Simulation summary

RPBE gives orthorhombic PtSi (Pnma) a density of states within about 0.2 eV of the Fermi energy of 0.222 states/eV per atom.

LDA gives MoP (P63/mmc, #194) a density of states within about 0.2 eV of the Fermi energy of 0.421 states/eV per atom and a Fermi-surface average of v_F of 6.083 10⁵ m/s.

vdW-DF-cx predicts that the (10-10) surface of hcp Ni (P63/mmc) (8.5 Å film) has a density of states within about 0.2 eV of the Fermi energy of 1.789 states/eV per atom, a spin polarization ratio near the Fermi energy of -80.22 % and a maximum site-projected spin moment of 0.677 μB.

PBEsol predicts that the VWCN (11-20) surface (R3m, #160) (6.1 Å thick) has a density of states within about 0.2 eV of the Fermi energy of 0.497 states/eV per atom.

PBEsol gives Pt2Ni (P-3m1, #164) a density of states within about 0.2 eV of the Fermi energy of 1.534 states/eV per atom, a Fermi-surface average of v_F of 3.419 10⁵ m/s, a spin polarization ratio near the Fermi energy of -48.13 % and a maximum site-projected spin moment of 0.878 μB.

LDA predicts that a film, in (111) orientation, of LiZn (≈14 Å thick, Zn → Cd substitution at the outermost Zn sites) has a density of states within about 0.2 eV of the Fermi energy of 0.429 states/eV per atom.

PBE gives B32 LiAl a density of states within about 0.2 eV of the Fermi energy of 0.179 states/eV per atom and a Fermi-surface average of v_F of 5.534 10⁵ m/s.

LDA gives the Cd2NF (11-20) surface (R-3m, #166) (3.5 Å thick) a density of states within about 0.2 eV of the Fermi energy of 0.359 states/eV per atom.